First-principles data

* alpha-LiAlO2 in R-3m: RPBE lowest optical phonon at the zone centre (negative if imaginary) 218.7 cm⁻¹, mean electronic relative permittivity 3.096
* ZrSiC2 in P3m1: SevenNet-l3i5 (machine-learned potential) lowest optical phonon at the zone centre (negative if imaginary) 17.49 cm⁻¹
* WHfTe4, 2D form, strained +0.5% along both in-plane axes: MACE-MPA-0 (machine-learned potential) lowest optical phonon at the zone centre (negative if imaginary) 48.74 cm⁻¹
* Hf2ZrTiO8 in P-4m2, +1.6% (001) biaxial strain: DFT-LDA lowest optical phonon at the zone centre (negative if imaginary) -188.5 cm⁻¹, mean electronic relative permittivity 4.883
* ZrSSe, sheet: GGA-PBEsol lowest optical phonon at the zone centre (negative if imaginary) 112.4 cm⁻¹
* NiAs-type MnSe, +2% (0001) biaxial strain: SevenNet-l3i5 (machine-learned potential) lowest optical phonon at the zone centre (negative if imaginary) 118.3 cm⁻¹
* ZrGeSi2O8 in I-4: SevenNet-0+D3(BJ) (machine-learned potential) lowest optical phonon at the zone centre (negative if imaginary) -71.42 cm⁻¹
* YGaAlN3 in P3m1, in the InGaAlN3 lattice: GGA-PBEsol lowest optical phonon at the zone centre (negative if imaginary) 52.50 cm⁻¹, mean electronic relative permittivity 6.544